{"formula": "SrCaSn4", "sg": "P2/m", "xc": "DFT (PBEsol)", "formation energy [eV/atom]": -0.51}
{"formula": "C6H10N4O", "sg": "P-1", "case": "P = 1 GPa", "xc": "r2SCAN+D3(BJ)", "remark": "doubtful", "hole mass (harmonic mean over directions) [m_e]": 4.313}
{"formula": "MnAlGe", "sg": "Pmmn", "case": "+−+− spin arrangement", "xc": "r2SCAN meta-GGA", "density of states within about 0.4 eV of the Fermi level [states/eV per atom]": 0.463, "largest spin moment on one atom [μB]": 3.234, "experimental value": "MnAlGe (Cu2Sb type, P4/nmm): ordered moment 1.7 μB (for Mn, M(I) site)"}
{"formula": "Sr2W3O8", "sg": "C2/m", "case": "biaxially strained by -1.2% in the (010) plane", "xc": "DFT (PBEsol)", "density of states within about 0.4 eV of the Fermi level [states/eV per atom]": 0.130, "energy relative to the unstrained cell [meV/atom]": 3.764, "mean in-plane stress, positive in tension [GPa]": -3.641}
{"formula": "SrIrIn2", "sg": "Cmcm", "xc": "optB88-vdW", "remark": "doubtful: it includes the strain energy of another functional's geometry", "formation energy [eV/atom]": -0.47}
{"formula": "phi-AgIn2", "case": "uniaxial strain ε = +0.5% along [110]", "xc": "r2SCAN meta-GGA", "remark": "doubtful: the k-mesh, or the interpolation on it, may be too coarse", "lattice constant a [Å]": 6.854, "lattice constant c [Å]": 5.734, "mean transverse strain [%]": -0.237, "experimental value": "unstrained AgIn2 (CuAl2 type, I4/mcm): a = 6.883, c = 5.615 Å"}
{"formula": "SnAt2", "sg": "P63mc", "xc": "HSE06 hybrid DFT", "computed smallest direct gap [eV]": 1.561}
{"formula": "MnGaSi", "sg": "Pnma", "xc": "r2SCAN+rVV10", "remark": "doubtful", "mean electron effective mass [m_e]": 0.93}